Calculated properties

HSE06 hybrid DFT gives the (100) surface of PdAg5 [Cmmm] (8.1 Å film) (remark: doubtful: it includes the strain energy of another functional's geometry) a surface energy of 0.91 J/m2.
HSE06 hybrid DFT predicts that a substitutional Rh impurity at the In site (Rh_In) in orthorhombic InLaO3 [Pnma] (site fraction 1/8) has a lattice constant a of 5.914 Å, a lattice constant b of 8.188 Å, a lattice constant c of 5.692 Å, a mean distance from the doped site to its 6 nearest neighbours of 2.078 Å and a change in volume per atom of -1.518 %.
DFT (PBEsol) predicts that intermetallic MnFe4Pt4Ni [P4mm] (remark: not the ground state) has an elastic constant C13 of 167.6 GPa, an elastic constant C33 of 318.4 GPa, an elastic constant C44 of 124.6 GPa, a largest spin moment on one atom of 3.414 μB and a Poisson's ratio (Hill average) of 0.296.
r2SCAN meta-GGA gives a (110)-oriented intermetallic Au3In3Sn2 surface [Pmm2] (slab thickness = 9.5 Å) (remark: doubtful: it includes the strain energy of another functional's geometry) a surface energy of 0.37 J/m2.
HSE06 hybrid DFT gives the silver zinc gallium selenide AgZnGaSe3 [P1] a shear modulus (Hill average) of 22.45 GPa, a Young's modulus (Hill average) of 59.51 GPa, a Poisson's ratio (Hill average) of 0.325, a longitudinal speed of sound in a polycrystal of 3.997 km/s, a transverse speed of sound in a polycrystal of 2.035 km/s and an elastic Debye temperature of 233.8 K.
r2SCAN meta-GGA predicts that a (10-10)-oriented intermetallic TaMo5 surface [P-3m1] (slab thickness = 7.7 Å) has a surface energy of 3.26 J/m2.
HISS gives a (11-20)-oriented intermetallic MgLaPd2 surface [R-3m] (slab thickness = 9.0 Å) a calculated band gap of 0.00 eV.
r2SCAN meta-GGA predicts that a substitutional Al impurity at the Si site (Al_Si) (next to 3 Co and 1 Ni) in tantalum cobalt nickel silicide TaCoNiSi3 [R3m] (site fraction 1/12) has a lattice constant a of 3.858 Å, a lattice constant c of 19.60 Å, a mean distance from the doped site to its 4 nearest neighbours of 2.401 Å and a change in volume per atom of 1.110 %.
DFT-LDA predicts that ZrAg2CuLiSe4 [P-42m] (remark: doubtful: it includes the strain energy of another functional's geometry) has a formation energy of -0.66 eV/atom.
HSE06 hybrid DFT predicts that intermetallic MgMoRh2 [P4/mmm] has a density of states within about 0.4 eV of the Fermi level of 0.528 states/eV per atom.
rev-vdW-DF2 predicts that Zr3ThN4I4 [I4mm] has a calculated band gap of 1.71 eV.
HSE06 hybrid DFT predicts that a (101)-oriented U2N2Te surface [I4/mmm] (slab thickness = 7.3 Å) (remark: doubtful: it includes the strain energy of another functional's geometry) has a surface energy of 0.92 J/m2.
DFT (PBEsol) predicts that the (010) face of zirconium indium antimonide ZrInSb2 [Amm2] (slab thickness = 5.9 Å) (remark: doubtful) has a density of states within about 0.2 eV of the Fermi level of 0.643 states/eV per atom.
mTASK gives Rh substituting for Nb in Nb3Se4 [P63/m] (1 in 12) a density of states within about 0.4 eV of the Fermi level of 0.345 states/eV per atom.
DD-PBE0 gives Ga2Zn3CdAg2S8 [P1] a calculated widest gap near the Fermi level of 2.733 eV and a calculated gap between filled and empty levels of 2.733 eV.
r2SCAN meta-GGA gives substitutional W (W_Co) in Co [Fm-3m] (site fraction 1/27) (remark: doubtful) a net spin moment of the cell of 45.34 μB.
r²SCAN+D3(BJ) gives a substitutional Br impurity at the I site (Br_I) in AgBa2O6I [R-3] (site fraction 1/4) a calculated widest gap near the Fermi level of 0.807 eV and a calculated gap between filled and empty levels of 0.483 eV.
DFT (PBEsol) predicts that a substitutional Ta impurity at the Ga site (Ta_Ga) in chalcopyrite GaCuS2 [I-42d] (site fraction 1/8) has a net spin moment of the cell of 1.926 μB and a largest spin moment on one atom of 1.015 μB.
DFT (PBEsol) predicts that the titanium chromium carbide TiCrC [R3m] has a volume of 11.0 Å³/atom.
r2SCAN meta-GGA gives a (101)-oriented intermetallic Ta4RhCo surface [P4/mcc] (slab thickness = 5.8 Å) a work function of 4.23 eV.
HSE06 hybrid DFT gives a substitutional Si impurity at the Sb site (Si_Sb) in Li3SbS3 [R-3] (site fraction 1/4) a calculated widest gap near the Fermi level of 1.789 eV, a calculated gap between filled and empty levels of 1.789 eV, a net spin moment of the cell of 1 μB and a largest spin moment on one atom of 0.263 μB.
GW (G₀W₀@PBEsol) predicts that a neutral vacancy on the Sn sublattice (V_Sn) (next to 3 S and 3 Se) in Sn3TiS6Se2 [P-3m1] (periodic cell with 36 atoms) has a calculated widest gap near the Fermi level of 1.299 eV and a calculated gap between filled and empty levels of 1.299 eV.
DFT (PBEsol) predicts that a (010)-oriented intermetallic La2IrPd surface [Amm2] (slab thickness = 3.9 Å) has a work function of 2.38 eV.
mBJ gives a substitutional Sb impurity at the Hg site (Sb_Hg) in zinc-blende HgTe (x_Sb = 25%) (remark: doubtful) an extinction coefficient at 589 nm of 1.942 and a refractive index at 193 nm of 1.499.
r2SCAN meta-GGA gives a neutral vacancy on the W sublattice (V_W) in intermetallic WAl5 [P-1] (periodic cell with 36 atoms) a mean outward shift of the defect site's first shell of neighbours of -0.011 Å and a largest shift of a host atom of 0.076 Å.
HSE06 hybrid DFT gives the scandium zirconium antimonide Sc5ZrSb6 [C2/m] (remark: doubtful: it includes the strain energy of another functional's geometry) a formation energy of -1.08 eV/atom.
HSE12s gives a neutral S-on-Se antisite in NbSnS2Se2 [P-3m1] (24-atom cell) a density of states within about 0.4 eV of the Fermi level of 0.259 states/eV per atom.
BLYP predicts that the gallium vanadium oxide Ga4VO8 [C2/m] has a calculated widest gap near the Fermi level of 1.425 eV and a calculated gap between filled and empty levels of 0.382 eV.
mBJ gives β-V2Zn2O7 a median energy of the optical transitions of 5.949 eV.
r2SCAN meta-GGA predicts that the lanthanum yttrium oxide LaYO3 [P6/mmm] has a volume of 20.6 Å³/atom.
HSE06 hybrid DFT gives a substitutional Sc impurity at the Ti site (Sc_Ti) in titanium cobalt germanide Ti4Co7Ge6 [Im-3m] (site fraction 1/8) (remark: doubtful: it includes the strain energy of another functional's geometry) a substitution energy of -0.93 eV.
r2SCAN meta-GGA predicts that zinc-blende GaBi [F-43m] has a volume of 32.1 Å³/atom.